Simulation summary

With r²SCAN, we obtain for Ti6Fe4GeC6As (#25) an average volume per atom of 11 Å³ per atom.